Hf(NMe2)4 adsorbed on fluorinated rutile TiO2(110), with 5.2 terminal F and 5.2 bridging F per nm², coverage 0.87 per nm², reacted: its Hf on 2 F, rearranged, and in the adsorbate 1 Hf-N and 1 C-H bonds opened and 1 N-H and 1 C-N bonds formed / r2SCAN+rVV10 (remark: not checked against measurements; electrons probably enter the slab's conduction band, so it's sensitive to the cell and method; depends on the slab's thickness; the surface is metastable, as it has a lower form; other products may be lower) / reactive chemisorption energy, gas-phase reference (negative = exothermic) -4.57 eV
butanal adsorbed on bare Cu2O(111), not dissociated, surface concentration 0.81E14 cm-2 / r2SCAN+rVV10 / net atoms-in-molecules (Bader) charge on the adsorbate 0.00 e / vacuum level shift upon adsorption -1.05 eV
the reaction AlH2Cl* → AlHCl* + H* on Al-terminated γ-TiAl(110) / harmonic transition-state theory on r2SCAN+rVV10//rev-vdW-DF2 (remark: the same calculation in rev-vdW-DF2 missed its lab check on barriers; a bond is so stretched that an adsorbate may be little more than its pieces; the slab's lower magnetic state isn't used) / log10(kf/s⁻¹) at 200 °C 11.5 / log10(kf/s⁻¹) at 300 °C 11.7 / log10(kf/s⁻¹) at 400 °C 11.9
NiAl (No. 221), freestanding 0.72 nm (100) film, 5 atomic layers, Al-terminated on both sides, ordered F adlayer of 6.1 atoms/nm² on the top surface, T = 300 K, transport along [010] / RPBE on rescaled r2SCAN geometries (remark: not checked against measurements) / ballistic Landauer conductance per width 7.59 G₀/nm / Sharvin conductance per unit area 0.806 ×10¹⁵ S/m² / Sharvin conductance per unit area relative to the bulk value 0.835 / fraction of bulk conductivity at the same constant scattering time 0.860
monoclinic ZrO2 (P21/c), vacancy of O next to a vacancy of Zr, charge -3, spin 1/2, on the O site with 3 Zr at a mean 2.09 Å, about C1 symmetry / r2SCAN on HSE06 geometries / summed spin population Σρ(O) 0.28 electrons / summed spin population Σρ(Zr) 0.72 electrons
Mo(CH3)Cl3* fragmentation step giving MoCl3* + CH3* on an Mo(110) slab / harmonic transition-state theory on RPBE//rev-vdW-DF2 (remark: further bonds break past the saddle) / log10 of the reverse reaction rate per site in s⁻¹ at unit coverages and 300 °C 11.7
gas-phase reaction LaCp2F → LaCp2 + F / r2SCAN-D4//PBE0-D3(BJ) (remark: not checked against measurements) / bond dissociation enthalpy at 298 K 644.6 kJ/mol
SiOCH model surface of methylated a-SiO2 (2.8 Si-CH3/nm², 1.4 OH/nm²), NH3 adsorbed on a full inhibitor layer of (dimethylamino)trimethylsilane (bound by SiMe3(NMe2) + H* → SiC3H9* + C2H7N; 0.7 per nm²), 1.45 nm² of surface per supercell / rev-vdW-DF2//r2SCAN+rVV10 (remark: r2SCAN+rVV10 missed its lab check on layers' densities and losses; one patch of a glass that a learned potential made; the slab may have a lower form) / E_ads of the molecule (negative = bound) -0.36 eV
H2O* + Cl* → HCl* + OH* on Ir(111) / r2SCAN+rVV10//rev-vdW-DF2 (remark: not checked against measurements) / ΔrE for separately adsorbed species 1.53 eV
diamond cubic Si (No. 227), substitutional niobium impurity (Nb_Si) / HSE06 hybrid DFT / ZPL position for hole capture by a center of charge -1 0.68 eV
the reactant complex of the gas-phase addition MoO2(acac)2 + H2O → MoO(acac)2(OH)2, singlet; acac: acetylacetonate / PBE0-D3(BJ)//ωB97X-D3(BJ) (remark: not checked against measurements) / ΔH_298 with respect to the isolated reactants -30.5 kJ/mol
InGaZnO4 (No. 10), defect pair of fluorine at an interstitial site and hydrogen at an interstitial site (F_i–H_i), cation-ordered structure, lowest-energy configuration for each charge state / DD-r2SCAN (remark: not checked against measurements) / relaxation volume in charge state 0 12.0 Å3 / strain derivative of the formation energy in charge state 0 under tensile biaxial strain in the (001) plane -258 meV/% / strain derivative of the defect formation energy under uniaxial tension along [100], charge state 0 -74 meV/%